First-principles data

Formula, Case, Method, Remark, Eyring activation enthalpy at 298 K (single step) [kJ mol⁻¹]
gas-phase reaction Al(iPr-amd)(CH3)2 → Al(CH3CH(CH2)NC(CH3)NCH(CH3)CH3)(CH3) + CH4, "iPr-amd: N,N'-diisopropylacetamidinate", CCSD(T)//PBE0-D3(BJ), the same calculation in ωB97M-V missed its lab check on main-group barriers, 286.0